amorphous InGaZnO4 (cooled at 3 K/ps), Ga atom (bonded to 4 O at 1.82 to 1.87 Å), defect-free, quenched sample 7 / HSE06 on r2SCAN geometries (remark: such values missed their lab check; a learned potential made the glass) / quadrupole coupling C_Q of ⁷¹Ga: 13.8 MHz